Calculated properties

Calculations on ZrV₂CrC₄ (#160) with PBEsol+DMFT yield a maximum dynamically screened moment of a d shell in the paramagnetic state of 0.908 μB, a largest instantaneous d-electron local moment of 2.099 μB and a quasiparticle mass enhancement 1/Z of 1.561.